First-principles data

Si, hydrogen interstitial defect neighboring an iron interstitial defect, charge +2, spin 3/2, about Cs symmetry, nucleus: Si with 1 H at 1.59 Å, 3 Si at 2.34 to 2.41 Å and 1 Fe at 2.47 Å, 2.47 Å from the atom with the most spin
functional: HSE06 hybrid DFT
∫(ρ↑ − ρ↓) dV over the atom's Voronoi cell: 0.007 electrons
s-projected spin magnetization within the atom's PAW sphere: 0.002 electrons
atomic p spin population ρp (PAW sphere): 0.006 electrons
d-orbital spin population in the atom's PAW sphere: -0.001 electrons

amorphous In-Ga-Zn oxide (In:Ga:Zn = 5:1:3), In atom (with a share of the trapped electrons; neighbours O at 2.13, 2.23, 2.29, 2.31 and 2.50 Å; nearest metal In at 2.98 Å; 1.99 Å from the defect) at an O vacancy (charge 0; the missing O was bonded to 2 In, 1 Ga and 1 Zn; nearest metals In at 1.6 Å, In at 2.0 Å, Zn at 2.5 Å, Ga at 2.8 Å and Zn at 3.6 Å)
functional: r²SCAN ΔSCF
remark: not checked against measurements; a learned potential made the glass
In 3d core-level binding energy shift relative to the In average in the defect-free film: -0.08 eV

reaction HfCl(NH2)(g) + e⁻ → HfCl(g) + NH2⁺(g) + 2e⁻
functional: CCSD(T)//ωB97X-D3(BJ)
remark: not checked against measurements; the spin-orbit correction may lower a closed shell slightly too much
Eth (thermochemical, 0 K): 15.70 eV

AlH(CH3)F adsorbed on Al/Ir-terminated IrAl(110)
functional: rev-vdW-DF2
remark: this method missed its lab check on binding energies; a bond is so stretched that an adsorbate may be little more than its pieces
harmonic free energy of adsorption at 10 Pa and 200 °C: -1.80 eV
harmonic free energy of adsorption at 10 Pa and 300 °C: -1.53 eV
harmonic free energy of adsorption at 10 Pa and 400 °C: -1.26 eV

HCl adsorbed on bare Ni(100), coverage 1.04 per nm², reacted: split into Cl (on Ni) and H (on Ni), 1 Cl-H bond opened
functional: rev-vdW-DF2
remark: the same calculation in r2SCAN+rVV10 missed its lab check; other products may be lower
E_ads for reactive adsorption from the gas phase (negative if exothermic): -2.16 eV

β-Si3N4(0001) slab whose surface carries 6.0 F atoms and 6.0 NH species per nm², reaction Si* + F* + H2(g) → SiH* + HF(g) at a top Si atom (originally bonded to 3 N and 1 F), 1.50 nm² slab cell
functional: RPBE//r²SCAN+rVV10
remark: not checked against measurements
reaction energy of the ligand uptake step: 1.26 eV

bare Cu(111), surface Cu atom (bonded to H and 9 Cu; level with the adsorbate-free surface's top heavy atom; one of 4 alike) beside the adsorbed product of the step H2 → H* + H* (H2 dissociates at a bond to H), coverage 1.14 per nm²
functional: PBEsol ΔSCF on r²SCAN+rVV10 geometries
remark: the product may have lower forms
Cu 2p3/2 BE (vs. EF, one-point calibration to experiment): 932.72 eV
ΔEB(Cu 2p3/2) relative to the substrate line: -0.09 eV

alpha-Al2O3 (R-3c), C on Al's site next to interstitial H, charge -1, spin 1/2, about C1 symmetry, nucleus: Al with 6 O at 1.84 to 2.13 Å, 3.08 Å from the atom with the most spin
functional: HSE06 hybrid DFT
remark: this charge is never the stable one; the isotropic part lacks core polarization
smallest-magnitude principal value of the ²⁷Al hyperfine tensor: 10.1 MHz
intermediate-magnitude principal value of the ²⁷Al hyperfine tensor: 10.4 MHz
principal ²⁷Al hyperfine coupling of largest magnitude: 14.5 MHz